{"compound": "Si(111) with a monolayer of H (one on each outermost Si atom)", "system": "etch step (*Si)3Si(CH3) + H2O(g) → (*Si)2Si(CH3)(OH) + *SiH (H2O breaking the Si-Si back bond), 1.15 nm² cell", "method": "r²SCAN+rVV10", "Si-O distance at the transition state (a bond that the reaction forms) [Å]": 1.84, "Si-H distance at the transition state (a bond that the reaction forms) [Å]": 1.88, "scissile O–H bond length in the transition structure [angstrom]": 1.08, "scissile Si–Si bond length in the transition-state geometry [angstrom]": 3.22, "lower bound on the imaginary frequency of the transition state [1/cm]": 269}
{"compound": "Si0.5Ge0.5(100)-2×1 with one H saturating the dangling bond of each dimer atom", "system": "etch step (*GeH)(*Si)2Si(OH) + H2O(g) + H2O(g) → (*Si)2Si(OH)2 + *GeH2 + H2O(g) (H2O breaking the Si-Ge dimer bond, with a second H2O as the proton's relay), at the Si that starts bonded to O at 1.66, Si at 2.35, Si at 2.36 and Ge at 2.47 Å, whose 2.47 Å bond breaks, 1.22 nm² cell", "method": "r²SCAN+rVV10", "remark": "one random arrangement of the alloy; the saddle may be that of another motion", "Si-O distance at the transition state (a bond that the reaction forms) [Å]": 1.79, "O-H distance at the transition state (a bond that the reaction forms) [Å]": 1.42, "Ge-H distance at the transition state (a bond that the reaction forms) [Å]": 2.50, "O-H bond length at the saddle point, shorter of two broken bonds [angstrom]": 0.98, "O-H bond length at the saddle point, longer of two broken bonds [angstrom]": 1.06, "scissile Si–Ge bond length in the transition structure [angstrom]": 3.57}